Calculated properties

| Compound | Space group | System | Theory | Remark | Result |
|---|---|---|---|---|---|
| HfZrSe3Te | P21/m | - | PBE+D3(BJ) | - | N(E) within ~0.4 eV of EF 0.201 states/eV per atom |
| Mo3ReS8 | P-6m2 | -4.5% uniaxial strain along [1-100], other dimensions held | PBE+D3(BJ) | - | mean nearest-neighbour distance 2.370 Å; shortest bond length from S to its first coordination sphere 2.364 Å; distance from S to its farthest first-shell neighbor 2.408 Å |
| tungsten triselenide (WSe3) | P4/nmm | - | PET-MAD-S 1.6 (machine-learned potential) | without LO-TO splitting | maximum zone-center phonon frequency (no LO-TO splitting) 335 cm⁻¹ |
| GaInAsBi | R3m | - | LDA | - | heat of formation -0.09 eV atom⁻¹ |
| Sc3BN4 | P3m1 | - | LAK | - | heat of formation -1.27 eV atom⁻¹ |
| W2Mo2S7Se | Cm | - | MACE-MPA-0+D3(BJ) (machine-learned potential) | - | cell volume per atom 18.2 Å3/atom |
| In4Al3P3As4 | R3m | -0.5% biaxial strain in the (0001) plane | PBE | doubtful: the gap is so narrow that the bands may be inverted | average electron effective mass 0.04 m_0 |
| Y2SiWO8 | I-4 | - | PBEsol | - | heat of formation -3.08 eV atom⁻¹ |
| Nb4VC2N3 | P-6m2 | - | PET-MAD-S 1.6 (machine-learned potential) | - | cell volume per atom 10.7 Å3/atom |
| Cd3Zn2Se4Te | Cm | - | PBE | - | heat of formation -0.60 eV atom⁻¹ |
| SrCaTi2O6 | P4/mmm | - | HSE06 | - | calculated minimum direct band gap 3.380 eV |
| MgCdAs2O7 | C2 | on the lattice of MgZnAs2O7 | PBEsol | - | mean nearest-neighbour distance 1.764 Å; average distance from the Cd site to its 6 nearest neighbors 2.208 Å |